Simulation summary

crystal  symmetry  case  method  density of states within about 0.4 eV of the Fermi energy [states/eV per atom]
Al1 Co2 Ga1 Sc1  Cmmm, no. 65  1 + 1 superlattice  TASK  0.585